DFT results

| Formula | Space group | Case | Functional | out-of-plane strain normal to (001) [%] |
|---|---|---|---|---|
| CaPb2SnTe4 | P4/mmm | -1.2% biaxial strain in the (001) plane | r²SCAN | 0.172 |